DFT results

[r²SCAN+rVV10] TiN(111) terminated by a full NH layer at the next N lattice sites, reaction N-H* + SiH2(NEt2)2 → N-SiH2(NEt2)* + HNEt2 (first ligand exchange), cell cross-section 0.93 nm² parallel to the surface (remark: crowded by its periodic images): H-N distance at the transition state (a bond that the reaction forms) = 1.33 Å, Si-N distance at the transition state (a bond that the reaction forms) = 1.87 Å, N-H distance at the transition state (a bond that the reaction breaks) = 1.26 Å, Si-N distance at the transition state (a bond that the reaction breaks) = 1.92 Å, lower bound on the transition state's imaginary frequency = 900 cm-1
[r²SCAN+rVV10] α-cristobalite SiO₂(101) slab with 4.9 single Si–OH groups per square nanometer of surface, reaction Ta-O-H* + SiH3(NiPr2) → Ta-O-SiH3* + HNiPr2 (next cycle's ligand exchange; following O-H* + TaCl5 → O-TaCl4* + HCl and then O-TaCl4* + H2O → O-TaCl3(OH)* + HCl and then O-TaCl3(OH)* + H2O → O-TaCl2(OH)2* + HCl and then O-TaCl2(OH)2* + H2O → O-TaCl(OH)3* + HCl and then O-TaCl(OH)3* + H2O → O-Ta(OH)4* + HCl; the grafted Ta is bonded to one O and one OH of the surface), calculated in a cell of 1.63 square nanometers (remark: the saddle covers only a later part of the step): H-N distance at the transition state (a bond that the reaction forms) = 1.03 Å, Si-O distance at the transition state (a bond that the reaction forms) = 2.40 Å, O-H distance at the transition state (a bond that the reaction breaks) = 1.86 Å, Si-N distance at the transition state (a bond that the reaction breaks) = 1.86 Å
[r²SCAN+rVV10] monoclinic ZrO₂(1̄11) hydroxylated to 4.5 bridging OH/nm², reaction O-H* + HfCp(NMe2)3 → O-Hf(C5H5)(NMe2)2* + HNMe2 (first ligand exchange), calculated in a cell of 1.33 square nanometers: H-N distance at the transition state (a bond that the reaction forms) = 1.39 Å, Hf-O distance at the transition state (a bond that the reaction forms) = 2.12 Å, O-H distance at the transition state (a bond that the reaction breaks) = 1.13 Å, Hf-N distance at the transition state (a bond that the reaction breaks) = 2.30 Å, lower bound on the transition state's imaginary frequency = 636 cm-1
[r²SCAN+rVV10] hydroxylated rutile SnO₂(110) with 4.7 on-top OH and 4.7 bridging OH per square nanometre, reaction O-H* + O-SnMe(NMe2)2* → (O)2SnMe(NMe2)* + HNMe2 (later ligand exchange; following O-H* + SnMe(NMe2)3 → O-SnMe(NMe2)2* + HNMe2; the grafted Sn is bonded to one O and one OH of the surface), cell cross-section 1.29 nm² parallel to the surface (remark: sensitive to the slab's thickness): H-N distance at the transition state (a bond that the reaction forms) = 1.62 Å, O-H distance at the transition state (a bond that the reaction breaks) = 1.03 Å, Sn-N distance at the transition state (a bond that the reaction breaks) = 2.14 Å, lower bound on the transition state's imaginary frequency = 689 cm-1